Computed values

| crystal | symmetry | theory | mean distance from the Zn site to its 6 nearest neighbours [Å] |
|---|---|---|---|
| β-Zn2P2O7 | C2/m | HSE06 | 2.143 |